DFT results

At the r²SCAN level, a neutral O vacancy (site 4 of 4) in WRu3O8 (Pmmm) (24-atom cell) shows an average outward movement of the atoms coordinating the defect site of -0.197 Å. According to r²SCAN, the neutral Cd<sub>Mg</sub> defect in MgCdZn<sub>2</sub>O<sub>4</sub> (Pm) (supercell of 32 atoms) has an average outward movement of the atoms coordinating the defect site of 0.203 Å and a displacement d<sub>max</sub> of the most displaced host atom of 0.226 Å. At the r²SCAN level, the neutral V<sub>Fe</sub> defect in CoFe (P2<sub>1</sub>/m) (supercell of 32 atoms) shows an average outward movement of the atoms coordinating the defect site of -0.052 Å and a displacement d<sub>max</sub> of the most displaced host atom of 0.106 Å. According to LDA, the neutral V<sub>Nb</sub> defect in Nb<sub>3</sub>CN<sub>2</sub> (R32) (supercell of 24 atoms) has an average outward movement of the atoms coordinating the defect site of 0.127 Å and a displacement d<sub>max</sub> of the most displaced host atom of 0.142 Å. According to LDA, the neutral V<sub>N</sub> defect (next to 2 Sc and 4 Y) in Y<sub>2</sub>Sc<sub>3</sub>N<sub>5</sub> (C2/m) (supercell of 30 atoms) has an average outward movement of the atoms coordinating the defect site of 0.070 Å and a displacement d<sub>max</sub> of the most displaced host atom of 0.119 Å. At the PBEsol level, a neutral Zn vacancy (site 1 of 3) in Mg3Zn3Se5O (R3) (24-atom cell) shows an average outward movement of the atoms coordinating the defect site of -0.147 Å and a displacement d<sub>max</sub> of the most displaced host atom of 0.243 Å. According to PBEsol, a neutral Ge-on-Hg antisite in V6HgGe (Pm-3) (32-atom cell) has an average outward movement of the atoms coordinating the defect site of -0.073 Å and a displacement d<sub>max</sub> of the most displaced host atom of 0.079 Å. At the PBEsol level, the neutral In<sub>Al</sub> defect (site 1 of 2) in ordered In<sub>0.4</sub>Al<sub>0.6</sub>P (Cm) (supercell of 30 atoms) shows an average outward movement of the atoms coordinating the defect site of 0.137 Å and a displacement d<sub>max</sub> of the most displaced host atom of 0.148 Å. According to PBE, the neutral V<sub>O</sub> defect (3-fold site) in CuFeHf<sub>2</sub>O<sub>6</sub> (R3) (supercell of 40 atoms) has an average outward movement of the atoms coordinating the defect site of 0.201 Å and a displacement d<sub>max</sub> of the most displaced host atom of 0.603 Å. At the r²SCAN level, a neutral N vacancy (site 3 of 6) in GaAl2N3 (Cm) (36-atom cell) shows an average outward movement of the atoms coordinating the defect site of -0.028 Å and a displacement d<sub>max</sub> of the most displaced host atom of 0.092 Å. At the PBEsol level, the neutral V<sub>N</sub> defect in Sr<sub>2</sub>BN<sub>2</sub>Br (R-3m) (supercell of 24 atoms) shows an average outward movement of the atoms coordinating the defect site of -0.162 Å and a displacement d<sub>max</sub> of the most displaced host atom of 0.180 Å. According to r2SCAN+rVV10, the neutral Se<sub>W</sub> defect (next to 6 Se) in WMoSe<sub>2</sub>Te<sub>2</sub> (P3m1) (supercell of 48 atoms) has an average outward movement of the atoms coordinating the defect site of 0.109 Å and a displacement d<sub>max</sub> of the most displaced host atom of 0.167 Å. According to PBE+D3(BJ), a neutral Te vacancy (site 2 of 4) in BiSbSeTe2 (Cm) (30-atom cell) has an average outward movement of the atoms coordinating the defect site of -0.163 Å and a displacement d<sub>max</sub> of the most displaced host atom of 0.250 Å. At the r²SCAN level, a neutral Se vacancy in Rb2Li2SeS (P21/m) (24-atom cell) shows an average outward movement of the atoms coordinating the defect site of 0.040 Å and a displacement d<sub>max</sub> of the most displaced host atom of 0.083 Å. According to PBE, the neutral S<sub>Se</sub> defect in La<sub>2</sub>SSe<sub>2</sub> (P-6m2) (supercell of 35 atoms) has an average outward movement of the atoms coordinating the defect site of -0.066 Å and a displacement d<sub>max</sub> of the most displaced host atom of 0.379 Å. According to PBEsol, the neutral V<sub>B</sub> defect (site 1 of 2) in HfZr<sub>2</sub>MoB<sub>8</sub> (Pmmm) (supercell of 24 atoms) has an average outward movement of the atoms coordinating the defect site of 0.046 Å and a displacement d<sub>max</sub> of the most displaced host atom of 0.063 Å.